DFT results

## amorphous In-Ga-Zn oxide (In:Ga:Zn = 2:3:1), Ga atom (neighbours O at 1.84, 1.86 and 1.92 Å; nearest metal In at 2.90 Å; 1.9 Å from the defect) with the most spin in its sphere at an O vacancy holding one H (charge 0; as H on metal; the missing O was bonded to 1 In and 2 Ga; nearest metals In at 1.8 Å, Ga at 1.9 Å, Ga at 2.4 Å, Zn at 2.8 Å and In at 3.0 Å)
HSE06 on r2SCAN geometries results
remark: a learned potential made the glass; this form is never the stable one in HSE06
spin-up minus spin-down s-electron count in the atomic PAW sphere: 0.083 electrons
on-site p spin magnetisation within the PAW radius: 0.085 electrons
d contribution to the atomic spin moment inside the PAW sphere: 0.009 electrons

## H:Si0.5Ge0.5(100)-2×1 (two H per dimer, one on each atom), reaction Si-H* + ZrCl4 → Si-ZrCl3* + HCl (ligand exchange on a hydrogen-ended surface), surface cell area 1.22 nm²
r2SCAN+rVV10 results
remark: one random arrangement of the alloy
ZPE contribution to the surface reaction barrier Ea, referenced to the adsorbed reactant: -0.06 eV
ZPE contribution to the saddle-point energy relative to the separated reactants: -0.05 eV
zero-point energy correction to the adsorption energy before reaction: 0.01 eV
ΔZPE of reaction (separated reactants → separated products): -0.04 eV